First-principles data

trigonal Ga2Al2P3As(11-20) surface in P3m1, 3.9 Å thick
functional: DFT-LDA
remark: doubtful: it includes the strain energy of another functional's geometry
surface energy: 0.76 J/m²

orthorhombic BaZnCl4(001) surface in Pbcn, 10.2 Å thick
functional: vdW-DF2
remark: doubtful: it includes the strain energy of another functional's geometry
surface energy: 0.28 J/m²

monoclinic Zn3SeTe2(010) surface in Cc, 12.6 Å thick
functional: Stillinger-Weber (force field)
surface energy: 0.80 J/m²

Pd3Au3Ag in P63/m, (10-10) surface, 12.9 Å film
functional: BEEF-vdW
remark: doubtful: it includes the strain energy of another functional's geometry
surface energy: 1.14 J/m²

tetragonal Ta2NbMo5(100) surface in I4/mmm, 4.5 Å thick
functional: GGA-PBEsol
surface energy: 3.00 J/m²

orthorhombic LaPdIn2(001) surface in Cmcm, 11.2 Å thick
functional: GGA-PBEsol
surface energy: 1.16 J/m²

antifluorite Mg2Ge(110) surface, 6.7 Å thick
functional: GGA-PBEsol
surface energy: 0.90 J/m²

triclinic Li2TlMnBr6(100) surface in P-1, 5.2 Å thick
functional: DFT-LDA
remark: doubtful: it includes the strain energy of another functional's geometry
surface energy: 0.24 J/m²

rhombohedral B4PAsSb2(11-20) surface in R3m, 8.7 Å thick
functional: HISS
remark: doubtful: it includes the strain energy of another functional's geometry
surface energy: 1.37 J/m²

hexagonal CrRh2(0001) surface in P63/mmc, 6.4 Å thick
functional: HSE
remark: doubtful: it includes the strain energy of another functional's geometry
surface energy: 1.37 J/m²

cubic ScFeIrRh(110) surface in F-43m, 4.4 Å thick
functional: BEEF-vdW
remark: doubtful: it includes the strain energy of another functional's geometry
surface energy: 1.60 J/m²

rhombohedral ZnAlPS(11-20) surface in R3m, 17.2 Å thick
functional: r2SCAN+D3(BJ)-ATM
surface energy: 0.91 J/m²

monoclinic SrScAgTe3(100) surface in P21/m, 16.2 Å thick
functional: MS2
remark: doubtful: it includes the strain energy of another functional's geometry
surface energy: 0.61 J/m²

hexagonal BaPdP(11-20) surface in P-6m2, 10.4 Å thick
functional: optB88-vdW
remark: doubtful: it includes the strain energy of another functional's geometry
surface energy: 0.94 J/m²

tetragonal Mg5AgSn4(110) surface in P4/mmm, 4.7 Å thick
functional: HSE
remark: doubtful: it includes the strain energy of another functional's geometry
surface energy: 0.53 J/m²

hexagonal SrPtZn(11-20) surface in P-6m2, 10.8 Å thick
functional: MACE-MPA-0 (machine-learned potential)
surface energy: 0.79 J/m²

tetragonal TiRu4Ge3(100) surface in I4/mmm, 10.6 Å thick
functional: MACE-MPA-0 (machine-learned potential)
surface energy: 1.56 J/m²

SrPd2InSi in P4/nmm, (100) surface, 6.5 Å film
functional: HSE
remark: doubtful: it includes the strain energy of another functional's geometry
surface energy: 0.86 J/m²

MgAgSn in F-43m, (110) surface, 13.7 Å film
functional: r²SCAN
surface energy: 0.85 J/m²

InAlTe3 in Cc, (010) surface, 12.9 Å film
functional: PBEsol+D3(BJ)
remark: doubtful: it includes the strain energy of another functional's geometry
surface energy: 0.58 J/m²

tetragonal BaCaZn(110) surface in P4/mmm, 5.5 Å thick
functional: r²SCAN
surface energy: 0.44 J/m²

orthorhombic YPt2Si(100) surface in Pnma, 10.9 Å thick
functional: r²SCAN
surface energy: 1.90 J/m²

rhombohedral Pb2SeTe(11-20) surface in R3m, 4.3 Å thick
functional: r²SCAN
surface energy: 0.26 J/m²

hexagonal SrPtAs(11-20) surface in P-6m2, 10.6 Å thick
functional: r²SCAN
surface energy: 0.96 J/m²